{"formula": "Pb2VO8Se2Cl", "sg": "P21", "case": "on the r2SCAN structure", "xc": "G0W0 from PBE", "calculated min. direct gap [eV]": 3.16}